Computed values

1. a-InGaZnO4 at a low density of 5.53 g/cm³, O atom (bonded to 2 In and 1 Ga; 3.38 Å from the defect) at an O vacancy holding one H (charge +1; as H on metal; the missing O was bonded to 3 In and 1 Zn; nearest metals In at 1.8 Å, In at 2.5 Å, In at 2.8 Å, In at 2.9 Å and Zn at 3.0 Å): r2SCAN meta-GGA (remark: not checked against measurements; a learned potential made the glass; without the cell's charged background, about 0.2 eV higher per unit of positive charge; with the core hole its sign may differ) initial-state contribution to the O 1s binding energy shift from the average over O atoms in the defect-free film 0.60 eV, O 1s BE shift (initial state only, same atom, defective minus pristine) 0.62 eV